## SmS (space group Fm-3m)
r²SCAN+rVV10 results
net magnetization: 2.92 Bohr magnetons per atom

## ordered W0.2Mo0.8S2 (space group Cm), +3% biaxial strain in the (100) plane, other dimensions held
GFN1-xTB (tight binding) results
remark: doubtful
electron effective mass: 0.76 m_e

## Ni2PtCuAl2 (space group P-4m2)
MACE-MPA-0 (machine-learned potential) results
remark: without LO-TO splitting
maximum zone-center phonon frequency (no LO-TO splitting): 363 cm-1

## tetragonal BiOBr (space group P4/nmm), +2.4% biaxial strain in the (001) plane
DFT-r2SCAN results
calculated band gap: 2.30 eV
measured: unstrained BiOBr (matlockite, P4/nmm): band gap 2.7 eV (approximate value)

## In2MnFeO6 (space group P-6m2), +3% biaxial strain in the (0001) plane
DFT-PBEsol results
electronic DOS in a window of about ±0.2 eV centered on the Fermi energy: 0.226 states/eV per atom
spin polarisation near the Fermi level: 21.42 %
maximum atom-resolved spin moment: 3.857 Bohr magnetons
energy relative to the unstrained structure: 17.07 meV atom⁻¹
half-trace of the in-plane stress tensor (compression negative): 7.630 GPa

## Ta2Nb4Se15 (space group Cm)
DFT-r2SCAN results
heat of formation: -0.61 eV/atom

## ScInAl2O6 (space group R3), -1% biaxial strain in the (11-20) plane
MACE-MPA-0 (machine-learned potential) results
remark: without LO-TO splitting
maximum zone-center phonon frequency (no LO-TO splitting): 683 cm-1

## HfN (space group P63/mmc)
RPBE results
remark: doubtful
average v_F: 5.019 10⁵ m/s

## Cd3F2Br2Cl2 (space group Fmmm), -0.5% uniaxial strain along [001]
DFT (LDA) results
electron effective mass: 0.28 m_e

## MnFePd3Ni3 (space group Pmmm), +0.8% uniaxial strain along [010]
DFT-r2SCAN results
electronic DOS in a window of about ±0.2 eV centered on the Fermi energy: 0.477 states/eV per atom
spin polarisation near the Fermi level: -43.52 %
maximum atom-resolved spin moment: 3.996 Bohr magnetons
energy relative to the unstrained structure: 0.382 meV atom⁻¹
axial stress under uniaxial loading (tensile positive): 1.242 GPa

## InGaPAs (space group R3m)
DFT (LDA) results
remark: without LO-TO splitting
maximum zone-center phonon frequency (no LO-TO splitting): 350 cm-1

## PbZn2N2 (space group P2/m)
PET-OMat-S (machine-learned potential) results
Voigt–Reuss–Hill shear modulus: 41.82 GPa
VRH-averaged elastic modulus E: 101.0 GPa
Poisson's ratio (Voigt–Reuss–Hill average): 0.208
v_L (polycrystal): 3.798 km s⁻¹
polycrystalline transverse sound velocity: 2.306 km s⁻¹
Debye temperature from elastic constants: 304.6 K

## In8Te4Se3S, sheet
DFT-PBE results
remark: doubtful
IP: 5.39 eV

## ordered Sn0.75Si0.25 (space group P-6m2)
DFT-PBEsol results
electronic DOS in a window of about ±0.2 eV centered on the Fermi energy: 0.152 states/eV per atom

## Ni3Cu3Sn2 (space group Pm)
PET-OMat-S (machine-learned potential) results
heat of formation: -0.09 eV/atom

## LaInO3 (space group P3m1)
SevenNet-0 (machine-learned potential) results
heat of formation: -2.40 eV/atom